Simulation summary

clean Si(100)-p(2×2) buckled-dimer surface after addition of 6.8 HBr per nm², recoil ejection of Br from the surface, kick along the outward normal to the Br atom, which has 1 Br-Si bond to the surface and is outermost, 1.18 nm² cell at 0 K, one trajectory after a recoil of 4.076 eV, the departing fragment being the kicked atoms with any ligands that hung on them, less any that have broken away by r2SCAN molecular dynamics (remark: may be off, as the trajectory didn't conserve energy well) → m_sph of the departing fragment at t = 583.79 fs 0.08 Bohr magnetons, m_sph of the departing fragment at t = 823.59 fs 0.08 Bohr magnetons
reconstructed clean monoclinic HfO2(001) after O → 2 F replacement at a density of 2.8 per nm², recoil ejection of Hf from the surface, kick along the outward normal to the Hf atom, which has 4 Hf-O and 2 Hf-F bonds to the surface and lies 1.21 Å below the highest atom, 1.06 nm² cell at 0 K, one trajectory after a recoil of 17.24 eV, the departing fragment being the kicked atoms with any ligands that hung on them, less any that have broken away by r2SCAN molecular dynamics → m_sph of the departing fragment at t = 145.09 fs 0.00 Bohr magnetons, m_sph of the departing fragment at t = 188.08 fs 0.00 Bohr magnetons